Compound; Symmetry; Theory; Specific heat capacity at constant volume c_V (T = 298 K) [kJ/(kg K)]
Zn3Mo2O9; P21/m; r2SCAN meta-GGA; 0.501
monoclinic tantalum vanadium oxide (TaVO4); C2/m; r2SCAN+U; 0.376
monoclinic manganese chromium fluoride (MnCrF5); C2/c; r2SCAN+U; 0.719
monoclinic silver(I) thiocyanate; -; r2SCAN meta-GGA; 0.472
monoclinic lithium hydrogen sulfate; P21/c; r2SCAN+rVV10; 0.954
monoclinic calcium cerium nitride (Ca4CeN4); C2/m; r2SCAN meta-GGA; 0.543
orthorhombic bismuth titanium oxide (Bi2TiO5); Cmc21; r2SCAN meta-GGA; 0.295
ScInF6; R-3; r2SCAN meta-GGA; 0.615